{"compound": "WMoTeSe3", "space_group": "P-6m2", "method": "r²SCAN+rVV10 and r²SCAN", "C11 [GPa]": 180, "C12 [GPa]": 40.3, "C13 [GPa]": 11.1, "C33 [GPa]": 47.2, "C44 [GPa]": 16.3}
{"compound": "SnSr4S5", "space_group": "I4", "method": "r²SCAN+rVV10 and r²SCAN", "C16 [GPa]": -14.7}
{"compound": "BeCd4Se5", "space_group": "I-4", "method": "r²SCAN+rVV10 and r²SCAN", "C16 [GPa]": 7.7}
{"compound": "Sr3Gd4O9", "space_group": "R3", "method": "r²SCAN and HSE06", "C11 [GPa]": 187, "C12 [GPa]": 93.5, "C13 [GPa]": 62.4, "C33 [GPa]": 210, "C44 [GPa]": 34.0, "C14 [GPa]": 1.7}
{"compound": "AsS2", "space_group": "P21", "method": "r²SCAN+rVV10 and r²SCAN", "C11 [GPa]": 36.0, "C12 [GPa]": 2.8, "C13 [GPa]": 13.0, "C22 [GPa]": 43.4, "C23 [GPa]": 6.1, "C33 [GPa]": 36.1}
{"compound": "NiTiTaO6", "space_group": "P42nm", "method": "r²SCAN+U and HSE06", "C11 [GPa]": 254, "C12 [GPa]": 180, "C13 [GPa]": 142, "C33 [GPa]": 456, "C44 [GPa]": 70.3, "C66 [GPa]": 196}
{"compound": "AgMgGaTe3", "space_group": "Cm", "method": "r²SCAN+rVV10 and r²SCAN", "C44 [GPa]": 17.4, "C55 [GPa]": 16.3, "C66 [GPa]": 9.2, "C15 [GPa]": -2.6, "C25 [GPa]": -4.9, "C35 [GPa]": 5.5}
{"compound": "SrNiC2", "space_group": "Amm2", "method": "DFT (r2SCAN)", "C44 [GPa]": 113, "C55 [GPa]": 54.8, "C66 [GPa]": 52.0}
{"compound": "copper(III) oxide (Cu2O3)", "space_group": "Fdd2", "method": "DFT (r2SCAN)", "C44 [GPa]": 92.0, "C55 [GPa]": 34.4, "C66 [GPa]": 93.5}
{"compound": "SnCuLa3Se7", "space_group": "P63", "method": "r²SCAN+rVV10 and r²SCAN", "C11 [GPa]": 97.5, "C12 [GPa]": 32.0, "C13 [GPa]": 42.3, "C33 [GPa]": 69.8, "C44 [GPa]": 29.2}
{"compound": "InLaBa2S5", "space_group": "Cmc21", "method": "r²SCAN+rVV10 and r²SCAN", "C44 [GPa]": 22.4, "C55 [GPa]": 35.2, "C66 [GPa]": 28.2}
{"compound": "Al2Cs2Si3O10", "space_group": "Fdd2", "method": "DFT (r2SCAN)", "C11 [GPa]": 46.0, "C12 [GPa]": 23.6, "C13 [GPa]": 10.9, "C22 [GPa]": 51.2, "C23 [GPa]": 12.0, "C33 [GPa]": 95.8}